Simulation summary

| Formula | System | Method | Remark | Result |
|---|---|---|---|---|
| a-Si3N4 with 4.3 NH2/nm² and 4.3 NH/nm² | reaction N-H* + CCTBA → N-Co2(CO)6(C6H10·H)* (with further changes of bonds; CCTBA = dicobalt hexacarbonyl tert-butylacetylene), supercell area 1.16 nm², p_gas = 10 Pa | transition-state theory on HSE06-D3(BJ)//r2SCAN+rVV10 | r2SCAN+rVV10 missed its lab check on sticking probabilities; a higher saddle may lie on the way; a lower path may exist; a lower, reacted state exists; its edge-sharing tetrahedra may be unusually reactive; one patch of a glass that a learned potential made; other bonds change too; the product can fall back, so it assumes a further step that takes 1 s; the slab has a lower form; with estimated vibrations | log10(r_net / s⁻¹) per site at 150 °C, competing reactions neglected -14.3; log10(r_net / s⁻¹) per site at 250 °C, competing reactions neglected -11.6; log10(r_net / s⁻¹) per site at 350 °C, competing reactions neglected -10.2; log10(r_net / s⁻¹) per site at 450 °C, competing reactions neglected -10.5 |
| amorphous HfO2 with 6.7 OH per nm² | inhibitor layer of p-toluidine (bound by toluidine + OH* → C7H8N* + H2O), 1.19 nm² cell | rev-vdW-DF2//r2SCAN+rVV10 | r2SCAN+rVV10 missed its lab check on layers' densities and losses; one patch of a glass that a learned potential made | mean reaction energy of the molecules added between 0 and 0.8 per nm² 0.32 eV |
| TiN(111) with a full monolayer of O at the next-layer N lattice sites and 1/3 ML H bonded to O | reaction O-H* + Mo(C6H6)2 → O-Mo(C6H6)(C6H6·H)*, supercell area 0.93 nm², p_gas = 10 Pa | transition-state theory on r2SCAN+rVV10 | this method missed its lab check on sticking probabilities; a lower path may exist; a structure isn't fully relaxed; the path was followed in a higher electronic state; the product can fall back, so it assumes a further step that takes 1 s; with estimated vibrations | log10(r_net / s⁻¹) per site at 150 °C, competing reactions neglected -14.9; log10(r_net / s⁻¹) per site at 250 °C, competing reactions neglected -14.4; log10(r_net / s⁻¹) per site at 350 °C, competing reactions neglected -14.0; log10(r_net / s⁻¹) per site at 450 °C, competing reactions neglected -13.7 |
| amorphous SiO2 with 4.1×10¹⁴ OH/cm² | reaction CoCp(CO)2 → Co(C5H5)(CO)* + CO (CoCp(CO)2 = dicarbonyl(cyclopentadienyl)cobalt) at a full inhibitor layer of acetic acid (bound by AcOH + OH* → C2H3O2* + H2O; 3.4 per nm²), 1.45 nm² periodic slab model | rev-vdW-DF2//r2SCAN+rVV10 | not checked against measurements; from a constrained structure, not a true saddle; one patch of a glass that a learned potential made; the slab has a lower form | ΔE‡ relative to the separated reactants 1.89 eV; transition-state energy relative to the adsorbed state 2.45 eV; E_TS(inhibited) − E_TS(uninhibited), each at its best site 0.48 eV |
| Cu (110), bare | MoCl5 adsorbed on a full inhibitor layer of (dimethylamino)trimethylsilane (bound by SiMe3(NMe2) → SiC5H14N* + ½ H2; 1.9 per nm²), less one molecule per cell,, 1.08 nm² periodic slab model | transition-state theory on r2SCAN+rVV10 | not checked against measurements; the inhibitors move aside, over an unknown barrier; with estimated vibrations | Arrhenius desorption activation energy of the intact molecule at 400 °C 5.40 eV; log10 of the prefactor of molecular desorption in s⁻¹ at 400 °C 18.3; lg(k_des/s⁻¹), molecular desorption, T = 250 °C -33.7; lg(k_des/s⁻¹), molecular desorption, T = 400 °C -22.1; lg(k_des/s⁻¹), molecular desorption, T = 550 °C -14.8 |
| O-precovered W(110) (θ = 0.5 ML, threefold hollows, 2×1 structure) | reaction MoO2Cl2 → MoOCl2* + O* at a full inhibitor layer of aniline (bound by aniline → C6H6N* + ½ H2; 3.5 per nm²), 1.70 nm² periodic slab model | rev-vdW-DF2//r2SCAN+rVV10 | not checked against measurements | adsorbed-product state energy with respect to the isolated reactants -0.20 eV |
| Rh (111), bare | inhibitor layer of aniline (bound by aniline → C6H6N* + ½ H2), 0.99 nm² periodic slab model | optB88-vdW//r2SCAN+rVV10 | r2SCAN+rVV10 missed its lab check on layers' densities and losses; its electronic state is in doubt | mean reaction energy of the molecules added between 0 and 1 per nm² -1.89 eV |
| Ru (0001), bare | reaction [C6H6O3P]* + Ru(tmm)(CO)3 → [C6H6O3P]Ru(tmm)(CO)2* + CO (Ru(tmm)(CO)3 = tricarbonyl(trimethylenemethane)ruthenium) at a full inhibitor layer of phenylphosphonic acid (bound by PhPO3H2 → PC6H6O3* + ½ H2; 1.9 per nm²), 1.57 nm² periodic slab model | rev-vdW-DF2//r2SCAN+rVV10 | not checked against measurements | adsorbed-product state energy with respect to the isolated reactants 0.70 eV; overall energy change of reaction from isolated reactants to isolated products 1.07 eV |
| bare Mo(110) | reaction [O]* + MoO2Cl2 → Cl* + [O]MoO2Cl* at a full inhibitor layer of pivalic acid (bound by tBuCOOH → C5H9O* + O* + ½ H2; 2.6 per nm²), 1.54 nm² cell | rev-vdW-DF2//r2SCAN+rVV10 | not checked against measurements; what leaves is a radical | overall energy change of reaction from isolated reactants to isolated products 3.08 eV |
| clean NiAl(110) surface | reaction [C4H9S]* + MoO2Cl2 → Cl* + [C4H9S]MoO2Cl at a full inhibitor layer of butanethiol (bound by BuSH → C4H9S* + ½ H2; 6.5 per nm²), less one molecule per cell,, supercell area 0.92 nm², p_gas = 10 Pa | transition-state theory on r2SCAN+rVV10 | not checked against measurements; from a constrained structure, not a true saddle; the adsorbed precursor is ionized, so this holds only at about one per cell; the products lie above the transition state; the reference layer relaxed to a lower form; the top may be a constrained point on the way into the layer; with estimated vibrations | log10(r_net / s⁻¹) per site at 250 °C, competing reactions neglected 3.5; log10(r_net / s⁻¹) per site at 400 °C, competing reactions neglected 3.6; log10(r_net / s⁻¹) per site at 550 °C, competing reactions neglected 3.1 |
| amorphous MoO3 slab with a surface OH density of 4.1 per nm², modeling the native oxide on molybdenum | H2O adsorbed on a full inhibitor layer of bis(dimethylamino)dimethylsilane (bound by SiMe2(NMe2)2 + H* → SiC4H12N* + C2H7N; 2.0 per nm²), 1.46 nm² periodic slab model | r2SCAN+rVV10 | this method missed its lab check on layers' densities and losses; one patch of a glass that a learned potential made | adsorption energy for molecular (undissociated) adsorption, negative if favorable -0.90 eV |
| clean RuO2(110) surface | reaction Hf(NMe2)4 → Hf(NMe2)3* + NMe2* (Hf(NMe2)4 = tetrakis(dimethylamido)hafnium), supercell area 1.18 nm², p_gas = 10 Pa | transition-state theory on rev-vdW-DF2//r2SCAN+rVV10 | this method missed its lab check on sticking probabilities; an upper limit; its electronic state is in doubt; no saddle was found; r2SCAN+rVV10's magnetism here may be an artefact | log10 of the reactive uptake coefficient at 250 °C 0.0 |